First-principles data

DFT-PBEsol gives YSc2In2N5 (R3m) (R3m order with 25% unlike pairs) an energy difference ΔE with respect to the R-3m arrangement having 0% dissimilar-atom pairs of 8.930 meV atom⁻¹.